Relaxed structures from a DFT study of these cases:
- H2 adsorbed on a full inhibitor layer of butyl(dimethylamino)dimethylsilane (bound by SiMe2(nBu)(NMe2) + H* → SiC6H15* + C2H7N; 2.1 per nm²) on amorphous SiO2 with 4.1 OH per nm²
- the reaction C6H15Si* + H2 → C6H16Si + H* at a full inhibitor layer of butyl(dimethylamino)dimethylsilane (bound by SiMe2(nBu)(NMe2) + H* → SiC6H15* + C2H7N; 2.1 per nm²) on amorphous SiO2 with 4.1 OH per nm²

They can include metastable forms and reference structures, such as a clean host or a free molecule. Learned potentials proposed many of the starting structures, and made any amorphous part.

A slab (C18H56O60Si32), relaxed in r2SCAN+rVV10 with the first 34 atoms held:
166
Lattice="12.0481 0 0 -0.1842 12.0409 0 0 0 30" pbc="T T F"
H 6.495 8.504 6
H 1.397 2.37 6.221
H 5.891 4.253 6.189
H 11.44 11.547 6.235
O 0.269 11.591 6.618
O 0.771 2.226 6.933
O 8.161 3.645 7.092
H 10.633 4.226 7.212
Si 6.606 3.958 7.436
Si 6.571 8.685 7.449
Si 0.771 0.764 7.654
O 7.192 10.182 7.744
H 2.94 4.14 7.884
Si 9.444 3.98 8.027
O 5.941 2.668 8.148
O 7.549 7.546 8.092
O 5.076 8.57 8.086
O 2.237 0.405 8.21
O 6.488 5.182 8.481
O 9.145 0.083 8.704
O 11.695 0.874 8.784
O 9.067 5.368 8.81
O 3.884 10.753 8.875
O 9.703 2.679 8.951
Si 7.654 6.183 8.968
Si 7.948 10.878 9.001
Si 3.326 0.06 9.346
Si 10.2 1.178 9.301
Si 4.285 9.267 9.312
O 8.806 9.659 9.647
O 2.968 8.441 9.835
O 6.863 11.426 10.101
O 5.329 9.28 10.562
O 2.308 11.819 10.685
Si 3.01 4.296 9.333
O 3 5.889 9.497
O 4.471 1.162 9.659
Si 5.367 2.51 9.668
O 4.381 3.742 9.986
O 1.795 3.597 10.148
O 7.309 6.456 10.519
Si 2.835 7.035 10.592
O 6.535 2.602 10.802
O 10.356 1.09 10.901
Si 9.186 9.465 11.214
O 1.392 6.831 11.308
O 10.674 9.998 11.449
O 11.719 3.278 11.556
O 4.11 7.055 11.606
Si 1.283 3.325 11.663
O 9.003 7.957 11.745
Si 7.103 11.493 11.706
O 9.051 3.158 11.773
Si 10.46 2.343 11.936
Si 4.971 8.409 11.924
O 7.986 0.85 12.037
Si 7.619 2.421 12.001
Si 7.664 7.062 11.967
Si 2.002 0.309 12.127
H 5.332 4.953 12.121
O 8.154 10.339 12.107
O 1.957 1.941 12.211
O 0.313 11.836 12.315
O 6.407 7.952 12.516
O 1.659 4.6 12.632
Si 11.44 10.596 12.735
O 5.859 11.362 12.732
H 5.652 4.728 12.753
Si 1.143 6.144 12.762
O 3.999 9.289 12.868
O 7.981 5.919 13.045
O 0.324 9.366 13.222
O 2.736 11.646 13.266
O 10.783 1.784 13.412
O 11.68 6.177 13.367
O 7.128 2.742 13.511
H 3.655 3.794 13.743
O 1.921 7.174 13.772
O 10.371 11.185 13.819
H 4.49 2.258 13.969
Si 3.37 10.314 13.955
Si 1.15 8.516 14.322
H 7.892 10.186 14.286
Si 5.962 11.301 14.388
Si 10.344 0.645 14.472
C 4.091 3.129 14.488
O 9.371 4.249 14.514
Si 8.58 5.671 14.523
O 8.801 0.962 14.819
O 7.112 10.263 14.848
Si 7.446 1.865 14.868
H 4.936 3.657 14.941
H 4.503 6.42 14.92
Si 11.239 6.612 14.896
O 9.641 6.868 14.885
H 5.417 7.941 14.922
O 2.278 9.525 14.876
O 4.548 10.762 14.946
O 6.29 0.738 14.995
H 2.304 2.086 15.089
H 10.117 4.173 15.122
H 1.93 4.526 15.28
O 0.015 7.954 15.345
C 3.062 2.742 15.534
O 7.402 5.599 15.618
C 4.992 7.161 15.558
O 11.248 0.709 15.8
O 11.574 5.422 15.925
H 7.417 3.749 16.046
C 2.365 3.964 16.115
O 7.381 2.79 16.18
H 4.225 7.633 16.179
H 3.535 2.167 16.337
H 9.839 9.879 16.379
H 2.187 0.203 16.599
H 3.109 4.63 16.567
Si 6.335 6.433 16.61
H 0.643 2.822 16.75
H 7.639 8.52 16.77
H 0.624 10.192 16.889
H 8.64 11.06 16.917
C 1.271 3.634 17.139
C 9.62 10.632 17.142
H 4.722 0.3 17.176
H 5.318 4.297 17.201
Si 10.969 11.911 17.247
H 2.002 6.804 17.271
Si 0.191 5.119 17.431
H 3.19 10.213 17.373
C 7.288 7.768 17.48
C 0.527 11.026 17.595
C 1.816 11.847 17.602
C 5.696 5.14 17.793
C 1.197 6.588 17.978
H 8.154 7.365 18.011
H 1.716 3.262 18.069
H 0.589 7.49 18.074
H 9.537 10.106 18.098
C 3.034 11.05 18.063
C 4.298 11.896 18.144
H 10.135 4.055 18.174
H 6.655 8.279 18.211
H 1.885 0.684 18.252
H 9.818 1.637 18.305
H 7.684 4.416 18.282
H 4.825 5.538 18.33
H 5.161 11.303 18.455
C 10.746 1.12 18.564
C 10.799 4.826 18.572
H 0.39 10.551 18.578
H 11.53 1.87 18.682
H 6.111 2.581 18.746
H 10.213 5.741 18.695
C 6.736 4.622 18.793
H 4.362 0.67 18.864
H 1.656 6.385 18.95
H 2.818 10.609 19.043
H 10.597 0.634 19.532
C 6.295 3.348 19.504
H 6.958 5.401 19.533
H 11.119 4.501 19.565
H 8.284 2.659 20.018
H 5.337 3.529 20.006
C 7.325 2.848 20.507
H 7.006 1.919 20.983
H 7.498 3.585 21.296

A slab (C18H56O60Si32), relaxed in r2SCAN+rVV10 with the first 34 atoms held:
166
Lattice="12.0481 0 0 -0.1842 12.0409 0 0 0 30" pbc="T T F"
H 6.495 8.504 6
H 1.397 2.37 6.221
H 5.891 4.253 6.189
H 11.44 11.547 6.235
O 0.269 11.591 6.618
O 0.771 2.226 6.933
O 8.161 3.645 7.092
H 10.633 4.226 7.212
Si 6.606 3.958 7.436
Si 6.571 8.685 7.449
Si 0.771 0.764 7.654
O 7.192 10.182 7.744
H 2.94 4.14 7.884
Si 9.444 3.98 8.027
O 5.941 2.668 8.148
O 7.549 7.546 8.092
O 5.076 8.57 8.086
O 2.237 0.405 8.21
O 6.488 5.182 8.481
O 9.145 0.083 8.704
O 11.695 0.874 8.784
O 9.067 5.368 8.81
O 3.884 10.753 8.875
O 9.703 2.679 8.951
Si 7.654 6.183 8.968
Si 7.948 10.878 9.001
Si 3.326 0.06 9.346
Si 10.2 1.178 9.301
Si 4.285 9.267 9.312
O 8.806 9.659 9.647
O 2.968 8.441 9.835
O 6.863 11.426 10.101
O 5.329 9.28 10.562
O 2.308 11.819 10.685
Si 3.01 4.301 9.332
O 2.997 5.893 9.493
O 4.471 1.164 9.66
Si 5.363 2.516 9.668
O 4.378 3.746 9.988
O 1.791 3.603 10.143
O 7.308 6.457 10.52
Si 2.84 7.034 10.593
O 6.529 2.62 10.803
O 10.354 1.09 10.901
Si 9.181 9.467 11.217
O 1.396 6.835 11.31
O 11.715 3.283 11.543
O 10.667 10.003 11.459
O 4.117 7.047 11.607
Si 1.278 3.329 11.656
Si 7.099 11.499 11.705
O 9.05 3.165 11.76
O 8.999 7.96 11.751
Si 10.457 2.35 11.928
Si 4.969 8.409 11.924
O 7.978 0.859 12.028
Si 7.618 2.431 11.995
Si 7.659 7.065 11.968
Si 1.997 0.311 12.123
O 8.151 10.346 12.109
O 1.951 1.943 12.2
O 0.308 11.84 12.312
O 6.405 7.96 12.517
O 1.649 4.602 12.628
Si 11.436 10.603 12.743
O 5.853 11.368 12.728
Si 1.139 6.147 12.761
O 3.992 9.289 12.864
O 7.952 5.915 13.047
O 0.32 9.372 13.226
O 2.73 11.647 13.263
O 10.78 1.795 13.405
O 11.677 6.183 13.366
O 7.129 2.761 13.5
H 3.759 3.897 13.602
H 4.546 2.326 13.762
O 1.916 7.176 13.775
O 10.378 11.198 13.834
Si 3.365 10.316 13.952
C 4.16 3.179 14.319
Si 1.145 8.519 14.325
H 7.886 10.206 14.282
Si 5.954 11.314 14.384
Si 10.333 0.664 14.469
O 9.372 4.25 14.502
Si 8.574 5.669 14.519
O 8.783 0.969 14.792
H 2.329 2.157 14.838
H 5.007 3.656 14.818
O 7.108 10.282 14.846
Si 7.434 1.878 14.855
Si 11.237 6.613 14.897
O 9.638 6.864 14.879
H 5.45 7.931 14.919
O 2.275 9.528 14.877
O 4.543 10.766 14.942
O 6.272 0.756 14.982
H 4.489 6.44 14.962
H 10.108 4.169 15.12
H 2.031 4.59 15.198
C 3.105 2.757 15.327
O 0.006 7.961 15.346
O 7.409 5.597 15.627
C 5.011 7.178 15.576
O 11.217 0.763 15.807
O 11.581 5.432 15.933
H 7.417 3.756 16.046
C 2.446 3.956 15.991
H 3.556 2.113 16.091
O 7.375 2.796 16.172
H 4.271 7.687 16.201
H 3.212 4.565 16.484
H 9.563 10.08 16.483
H 2.104 0.22 16.598
H 0.692 2.827 16.572
Si 6.35 6.435 16.623
H 7.649 8.526 16.794
H 0.501 10.225 16.867
C 1.345 3.6 16.997
H 2.176 6.709 17.008
H 8.52 11.402 17.006
H 4.64 0.285 17.159
H 5.349 4.291 17.216
C 9.446 10.868 17.232
H 3.093 10.201 17.329
Si 10.915 12.012 17.277
Si 0.327 5.11 17.373
C 7.308 7.763 17.497
C 0.433 11.046 17.591
C 1.738 11.846 17.596
C 5.719 5.138 17.807
C 1.458 6.526 17.811
H 1.784 3.167 17.904
H 10.79 8.354 17.941
H 8.18 7.356 18.014
H 0.926 7.457 18.006
C 2.951 11.028 18.032
C 4.222 11.862 18.119
H 6.68 8.263 18.24
H 9.319 10.379 18.2
H 1.825 0.671 18.264
H 10.315 4.123 18.314
H 7.713 4.424 18.289
H 4.846 5.529 18.345
H 9.915 1.827 18.356
H 5.084 11.254 18.406
C 10.827 1.268 18.581
H 11.653 1.976 18.646
C 11.042 4.865 18.648
H 10.623 8.145 18.634
H 0.3 10.557 18.566
H 2.03 6.268 18.708
H 6.148 2.587 18.79
C 6.767 4.633 18.805
H 10.504 5.798 18.83
H 4.301 0.62 18.859
H 2.737 10.572 19.007
C 6.336 3.367 19.535
H 6.993 5.421 19.534
H 10.699 0.807 19.564
H 11.447 4.52 19.602
H 8.33 2.693 20.047
H 5.381 3.551 20.042
C 7.374 2.886 20.539
H 7.062 1.963 21.032
H 7.55 3.636 21.315

A slab (C18H54O60Si32), relaxed in r2SCAN+rVV10 with the first 34 atoms held:
164
Lattice="12.0481 0 0 -0.1842 12.0409 0 0 0 30" pbc="T T F"
H 6.495 8.504 6
H 1.397 2.37 6.221
H 5.891 4.253 6.189
H 11.44 11.547 6.235
O 0.269 11.591 6.618
O 0.771 2.226 6.933
O 8.161 3.645 7.092
H 10.633 4.226 7.212
Si 6.606 3.958 7.436
Si 6.571 8.685 7.449
Si 0.771 0.764 7.654
O 7.192 10.182 7.744
H 2.94 4.14 7.884
Si 9.444 3.98 8.027
O 5.941 2.668 8.148
O 7.549 7.546 8.092
O 5.076 8.57 8.086
O 2.237 0.405 8.21
O 6.488 5.182 8.481
O 9.145 0.083 8.704
O 11.695 0.874 8.784
O 9.067 5.368 8.81
O 3.884 10.753 8.875
O 9.703 2.679 8.951
Si 7.654 6.183 8.968
Si 7.948 10.878 9.001
Si 3.326 0.06 9.346
Si 10.2 1.178 9.301
Si 4.285 9.267 9.312
O 8.806 9.659 9.647
O 2.968 8.441 9.835
O 6.863 11.426 10.101
O 5.329 9.28 10.562
O 2.308 11.819 10.685
Si 3.013 4.301 9.332
O 3.007 5.894 9.49
O 4.471 1.163 9.66
Si 5.365 2.514 9.668
O 4.38 3.744 9.99
O 1.794 3.608 10.147
O 7.303 6.46 10.518
Si 2.843 7.033 10.591
O 6.529 2.616 10.806
O 10.352 1.087 10.901
Si 9.181 9.464 11.215
O 1.397 6.83 11.302
O 11.718 3.275 11.544
O 10.67 9.997 11.451
O 4.117 7.048 11.609
Si 1.281 3.329 11.659
O 8.997 7.957 11.75
Si 7.101 11.496 11.705
O 9.052 3.163 11.757
Si 10.458 2.346 11.928
Si 4.967 8.411 11.925
O 7.978 0.856 12.036
Si 7.62 2.429 11.997
Si 7.654 7.066 11.966
Si 1.998 0.313 12.123
O 8.153 10.344 12.107
O 1.96 1.946 12.205
O 0.304 11.85 12.304
O 6.404 7.963 12.519
O 1.644 4.602 12.634
Si 11.437 10.607 12.731
O 5.854 11.362 12.727
Si 1.135 6.149 12.755
O 3.99 9.291 12.865
O 7.938 5.908 13.039
O 0.332 9.385 13.213
O 11.667 6.192 13.346
O 2.725 11.647 13.266
O 10.773 1.795 13.409
O 7.14 2.763 13.505
H 3.759 4.015 13.667
O 1.911 7.179 13.768
O 10.37 11.196 13.817
H 4.579 2.465 13.851
Si 3.363 10.317 13.953
Si 1.143 8.524 14.316
H 7.896 10.217 14.309
C 4.181 3.32 14.395
Si 5.953 11.318 14.382
Si 10.337 0.656 14.469
O 9.362 4.256 14.503
Si 8.562 5.672 14.512
O 8.791 0.966 14.816
Si 7.441 1.88 14.861
H 2.39 2.248 14.938
H 5.023 3.823 14.876
Si 11.221 6.625 14.873
O 9.623 6.876 14.855
O 2.276 9.525 14.877
O 7.106 10.289 14.857
O 4.542 10.772 14.941
O 6.272 0.764 14.971
H 4.507 6.489 14.958
H 5.453 7.991 14.959
H 10.111 4.189 15.11
H 1.984 4.669 15.242
O -0.007 7.97 15.325
C 3.139 2.89 15.416
O 7.4 5.606 15.623
C 5.018 7.216 15.594
O 11.244 0.73 15.793
O 11.56 5.439 15.906
H 7.408 3.759 16.049
C 2.426 4.075 16.051
H 3.611 2.282 16.196
O 7.376 2.798 16.177
H 4.269 7.701 16.227
H 9.892 9.878 16.379
H 3.16 4.731 16.532
H 2.199 0.299 16.585
H 0.731 2.869 16.649
Si 6.358 6.455 16.628
H 7.697 8.519 16.779
H 0.683 10.25 16.858
H 8.675 11.044 16.909
H 4.732 0.43 17.148
C 1.338 3.686 17.06
C 9.66 10.63 17.138
H 5.332 4.325 17.226
H 1.986 6.871 17.215
Si 10.99 11.929 17.238
H 3.24 10.318 17.343
Si 0.221 5.136 17.392
C 7.342 7.772 17.492
C 0.567 11.075 17.57
C 1.837 11.926 17.584
C 5.717 5.167 17.815
C 1.205 6.621 17.937
H 1.791 3.3 17.981
H 8.207 7.355 18.013
C 3.072 11.149 18.035
H 0.578 7.506 18.067
H 9.58 10.108 18.095
C 4.319 12.019 18.116
H 1.887 0.751 18.244
H 10.197 4.03 18.168
H 6.725 8.293 18.23
H 9.828 1.637 18.314
H 7.709 4.443 18.287
H 4.851 5.567 18.359
H 5.195 11.441 18.422
H 0.446 10.588 18.549
C 10.767 1.133 18.558
C 10.86 4.803 18.561
H 11.543 1.893 18.659
H 10.266 5.709 18.707
H 4.369 0.788 18.838
H 6.141 2.606 18.761
C 6.765 4.647 18.806
H 1.693 6.411 18.893
H 2.867 10.7 19.014
H 10.641 0.649 19.53
C 6.332 3.372 19.519
H 11.206 4.471 19.543
H 6.993 5.425 19.544
H 8.325 2.683 20.013
H 5.378 3.551 20.029
C 7.37 2.871 20.512
H 7.056 1.94 20.988
H 7.551 3.606 21.301

A slab (C12H40O60Si31), relaxed in r2SCAN+rVV10 with the first 34 atoms held:
143
Lattice="12.0481 0 0 -0.1842 12.0409 0 0 0 30" pbc="T T F"
H 6.495 8.504 6
H 1.397 2.37 6.221
H 5.891 4.253 6.189
H 11.44 11.547 6.235
O 0.269 11.591 6.618
O 0.771 2.226 6.933
O 8.161 3.645 7.092
H 10.633 4.226 7.212
Si 6.606 3.958 7.436
Si 6.571 8.685 7.449
Si 0.771 0.764 7.654
O 7.192 10.182 7.744
H 2.94 4.14 7.884
Si 9.444 3.98 8.027
O 5.941 2.668 8.148
O 7.549 7.546 8.092
O 5.076 8.57 8.086
O 2.237 0.405 8.21
O 6.488 5.182 8.481
O 9.145 0.083 8.704
O 11.695 0.874 8.784
O 9.067 5.368 8.81
O 3.884 10.753 8.875
O 9.703 2.679 8.951
Si 7.654 6.183 8.968
Si 7.948 10.878 9.001
Si 3.326 0.06 9.346
Si 10.2 1.178 9.301
Si 4.285 9.267 9.312
O 8.806 9.659 9.647
O 2.968 8.441 9.835
O 6.863 11.426 10.101
O 5.329 9.28 10.562
O 2.308 11.819 10.685
Si 3.014 4.301 9.332
O 3.018 5.896 9.477
O 4.472 1.162 9.66
Si 5.366 2.513 9.669
O 4.379 3.741 9.99
O 1.793 3.618 10.153
O 7.298 6.467 10.514
Si 2.849 7.028 10.583
O 6.533 2.619 10.803
O 10.349 1.087 10.903
Si 9.181 9.47 11.216
O 1.405 6.815 11.293
O 10.668 10.005 11.456
O 11.721 3.269 11.555
O 4.123 7.044 11.6
Si 1.285 3.328 11.665
O 8.996 7.961 11.748
Si 7.095 11.495 11.707
O 9.052 3.16 11.767
Si 10.457 2.342 11.936
Si 4.968 8.409 11.924
O 7.966 0.858 12.044
Si 7.615 2.432 12.002
Si 7.654 7.07 11.959
Si 1.997 0.31 12.124
O 8.151 10.346 12.106
O 1.967 1.943 12.201
O 0.301 11.853 12.31
O 6.399 7.95 12.53
O 1.652 4.596 12.646
Si 1.142 6.143 12.749
Si 11.428 10.615 12.74
O 5.846 11.35 12.722
O 3.988 9.276 12.87
O 7.948 5.899 13.018
O 0.32 9.39 13.225
O 11.668 6.194 13.321
O 2.724 11.638 13.263
O 10.767 1.794 13.42
O 7.126 2.779 13.505
H 3.82 4.14 13.809
O 1.91 7.18 13.76
O 10.358 11.204 13.823
H 4.507 2.516 13.854
Si 3.362 10.31 13.953
Si 1.138 8.521 14.315
H 7.922 10.262 14.373
Si 5.947 11.317 14.38
Si 10.314 0.662 14.482
C 4.153 3.34 14.473
O 9.349 4.227 14.541
Si 8.577 5.649 14.483
O 8.767 0.98 14.816
H 2.24 2.411 14.832
O 9.628 6.851 14.837
O 6.248 0.772 14.947
Si 7.415 1.893 14.865
Si 11.23 6.611 14.854
O 2.275 9.516 14.877
O 7.097 10.296 14.869
O 4.54 10.761 14.94
H 5.008 3.714 15.042
H 10.152 4.194 15.08
O -0.008 7.953 15.322
C 3.039 2.894 15.405
H 2.106 4.807 15.459
O 7.389 5.567 15.599
H 6.657 6.186 15.557
O 11.203 0.726 15.819
O 11.577 5.403 15.855
H 3.419 2.139 16.101
H 7.311 3.758 16.094
O 7.334 2.794 16.189
C 2.438 4.054 16.186
H 9.808 9.881 16.37
H 2.143 0.252 16.552
H 0.683 2.858 16.616
H 3.22 4.542 16.781
H 0.632 10.211 16.84
H 8.619 11.054 16.946
H 4.674 0.414 17.101
C 1.271 3.649 17.101
C 9.601 10.622 17.147
H 3.203 10.29 17.338
Si 10.951 11.902 17.253
Si 0.13 5.088 17.39
H 1.886 6.841 17.352
C 0.524 11.033 17.556
C 1.789 11.89 17.557
H 1.644 3.218 18.036
H 10.061 3.956 17.993
C 1.052 6.582 18.009
C 3.032 11.132 18.015
H 0.406 7.459 18.086
H 9.535 10.083 18.097
C 4.273 12.012 18.074
H 1.834 0.724 18.206
H 9.808 1.568 18.439
C 10.686 4.733 18.44
H 5.155 11.443 18.378
H 10.075 5.634 18.541
H 0.415 10.543 18.536
C 10.771 1.081 18.608
H 11.535 1.857 18.67
H 4.326 0.788 18.789
H 1.465 6.379 19.002
H 2.835 10.698 19.003
H 10.956 4.4 19.445
H 10.724 0.578 19.577

A slab (C12H40O60Si31), relaxed in r2SCAN+rVV10 with the first 34 atoms held:
143
Lattice="12.0481 0 0 -0.1842 12.0409 0 0 0 30" pbc="T T F"
H 6.495 8.504 6
H 1.397 2.37 6.221
H 5.891 4.253 6.189
H 11.44 11.547 6.236
O 0.269 11.59 6.618
O 0.771 2.226 6.933
O 8.161 3.645 7.092
H 10.634 4.226 7.212
Si 6.606 3.958 7.436
Si 6.571 8.685 7.449
Si 0.771 0.764 7.654
O 7.192 10.182 7.744
H 2.94 4.14 7.884
Si 9.444 3.98 8.027
O 5.941 2.668 8.148
O 7.549 7.546 8.092
O 5.076 8.57 8.086
O 2.237 0.405 8.21
O 6.488 5.182 8.481
O 9.145 0.083 8.704
O 11.695 0.874 8.784
O 9.067 5.368 8.81
O 3.884 10.753 8.875
O 9.703 2.679 8.951
Si 7.654 6.183 8.968
Si 7.948 10.878 9.001
Si 3.326 0.06 9.347
Si 10.2 1.178 9.301
Si 4.285 9.267 9.312
O 8.806 9.659 9.647
O 2.968 8.441 9.835
O 6.863 11.426 10.101
O 5.329 9.28 10.562
O 2.308 11.819 10.685
Si 3.011 4.296 9.333
O 2.999 5.891 9.478
O 4.473 1.165 9.665
Si 5.369 2.517 9.674
O 4.381 3.747 9.989
O 1.8 3.596 10.158
O 7.314 6.422 10.533
Si 2.842 7.026 10.585
O 6.534 2.636 10.817
O 10.356 1.084 10.903
Si 9.203 9.468 11.208
O 1.402 6.803 11.304
O 10.702 9.976 11.448
O 11.734 3.252 11.576
O 4.127 7.037 11.59
Si 1.299 3.314 11.675
O 9 7.956 11.711
Si 7.117 11.488 11.703
O 9.067 3.166 11.797
Si 10.466 2.328 11.944
Si 4.96 8.408 11.913
O 7.974 0.862 12.017
Si 7.625 2.434 12.009
Si 7.65 7.087 11.96
Si 2.014 0.297 12.135
O 8.193 10.362 12.1
O 1.973 1.928 12.219
O 0.331 11.809 12.339
O 6.407 8.006 12.49
O 1.673 4.581 12.648
Si 11.458 10.562 12.746
O 5.878 11.335 12.733
Si 1.163 6.127 12.767
O 3.971 9.276 12.847
O 7.922 6.049 13.163
O 0.321 9.326 13.252
O 2.759 11.642 13.27
O 10.747 1.778 13.435
O 11.702 6.162 13.379
O 7.17 2.744 13.533
O 1.965 7.163 13.747
O 10.387 11.157 13.823
Si 3.374 10.299 13.949
H 3.857 4.447 14.04
H 4.665 2.888 14.183
Si 1.188 8.482 14.332
Si 5.958 11.288 14.384
Si 10.326 0.61 14.473
H 8.012 10.409 14.571
C 4.177 3.681 14.75
Si 8.233 6.478 14.712
O 9.678 7.242 14.707
O 8.754 0.848 14.765
Si 7.441 1.822 14.869
H 2.332 2.57 14.888
Si 11.18 6.679 14.852
O 2.294 9.515 14.879
O 7.109 10.243 14.869
O 4.569 10.704 14.937
O 6.247 0.735 14.971
H 7 8.327 15.141
H 4.925 4.13 15.408
H 1.834 4.926 15.45
O 7.093 7.39 15.372
O 0.107 7.884 15.382
C 2.999 3.139 15.547
O 8.388 5.128 15.613
O 11.183 0.69 15.827
H 9.304 4.983 15.901
O 11.177 5.472 15.916
H 7.647 3.676 16.047
O 7.47 2.724 16.186
C 2.189 4.235 16.227
H 3.357 2.433 16.303
H 9.892 9.794 16.27
H 2.144 0.31 16.52
H 0.488 2.913 16.483
H 0.726 10.217 16.802
H 2.846 4.831 16.869
H 8.67 10.889 16.945
H 4.672 0.542 17.042
C 1.002 3.705 17.044
C 9.675 10.486 17.089
Si 10.968 11.822 17.236
H 3.273 10.391 17.338
Si 11.806 5.036 17.414
C 0.579 11.028 17.523
C 1.803 11.945 17.527
H 1.412 6.878 17.657
H 9.779 3.675 17.887
C 4.467 0.125 18.03
H 1.363 3.234 17.966
H 9.656 9.896 18.01
C 3.073 11.243 17.996
H 1.805 0.774 18.171
C 0.545 6.52 18.214
H 11.888 7.35 18.298
C 10.324 4.478 18.389
H 5.181 11.638 18.355
H 9.731 1.371 18.48
H 9.631 5.311 18.536
H 0.497 10.526 18.499
C 10.723 0.937 18.625
H 4.306 0.961 18.716
H 11.44 1.755 18.705
H 2.895 10.825 18.994
H 0.879 6.261 19.223
H 10.608 4.107 19.376
H 10.717 0.402 19.578
